First-principles data

HSE06 hybrid DFT run on monoclinic Rb4NaVWO4F8 in Cm finished: theoretical electronic band gap = 4.68 eV
r2SCAN meta-GGA run on orthorhombic ZnBe4S5 in Cmc2_1 finished: volume = 15.4 Å3/atom
r2SCAN meta-GGA run on orthorhombic RbBa7Hf8N16 in Amm2 finished: shear modulus of elasticity = 41 GPa, tensile modulus = 109 GPa
r2SCAN meta-GGA run on cubic Sc2RuGa(110) surface in Fm-3m (remark: on (110), next to Ru and Sc) finished: DFT-r2SCAN energy of side-by-side CH4 dissociation products = -1.37 eV
r²SCAN+rVV10 run on monoclinic CrTc9As19Te in Pm finished: magnetic moment = 0.19 Bohr magnetons per atom
r2SCAN meta-GGA run on trigonal Ca3ZnO4 in P3_121 finished: shear modulus of elasticity = 71 GPa, tensile modulus = 177 GPa
r²SCAN+rVV10 run on orthorhombic Zn3AsTe2 in Cmc2_1 finished: ΔH_f = -0.32 eV/atom
r2SCAN meta-GGA run on Fe2Pd6Cu in P-31m finished: magnetic moment = 0.92 Bohr magnetons per atom
r²SCAN+D4 run on As4S4 in C2/c finished: magnetic moment = 0.00 Bohr magnetons per atom
r²SCAN+rVV10 run on rhombohedral CsHf8N10 in R-3m finished: crystal density = 10.33 g/cm3, cohesive energy = 7.21 eV/atom, density of states at the Fermi level = 0.111 per eV per atom
GGA-PBEsol run on trigonal Ta2C(0001) surface in P-3m1 finished: γ_surf = 2.78 J/m²
r²SCAN+rVV10 run on tetragonal RbGaGe4Se10 in I-4 finished: magnetic moment = 0.00 Bohr magnetons per atom
r2SCAN meta-GGA run on Sc3Hf3Hg2PbB8N in P3m1 finished: E_compound − E_competing phases = 74 meV/atom, cohesive energy = 5.88 eV/atom, density of states at the Fermi level = 0.23 per eV per atom
r²SCANh run on KY2PS2 in P-3m1 finished: volume = 24.9 Å3/atom
r2SCAN meta-GGA run on hexagonal Laves phase ZrAl2 finished: root-mean-square Fermi speed ⟨v_F²⟩^(1/2) = 2.79 10⁵ m/s, ħω_p,a = 1.86 eV, ħω_p,b = 1.86 eV, plasma frequency ω_p along c = 2.19 eV
r2SCAN meta-GGA run on hexagonal Hf2Hg(10-11) surface in P6_3/mmc finished: workfunction = 4.03 eV